Calculated properties

Formula & Space group & Functional & Reflection dip wavelength λ_dip [nm] & dip reflectance [%] \\
\hline
La2Ir3PtSb4 & P-4m2 & r2SCAN & 570 & 38 \\